DFT results

DFT-r2SCAN gives NaLi5B2N4 (space group P21) a formation energy of -0.9 eV per atom.